Computed values

At the DFT-r2SCAN level, TiV3C2P2 (space group P3m1) shows a compression modulus of 226 GPa.

According to r²SCAN+rVV10, tetragonal Cs₂PdSe₈ (space group #142) has a ΔHf of -0.58 eV per atom.

According to DFT-r2SCAN, Ba2Ni9B6 (space group R-3c) has a plasma frequency ωp of 2.42 eV, a √⟨v_F²⟩ of 2.69 ×10⁵ m/s, a product of resistivity and mean free path of 24.7 ×10⁻¹⁶ Ω m², a lowest Drude plasma frequency of 2.12 eV, a largest principal plasma frequency of 2.92 eV and a ρλ product along the best axis of 19.4 ×10⁻¹⁶ Ω m².

At the DFT-r2SCAN level, cubic MgRh₇ (space group #225) shows a compression modulus of 242 GPa.